First-principles data

DFT-HSE06 predicts that Sb2InGaS6 (R3) (remark: doubtful: the cell and its end members may not have kept one structure) has a mixing enthalpy with respect to R3c SbInS3 and R3c SbGaS3 of 5.802 meV per atom.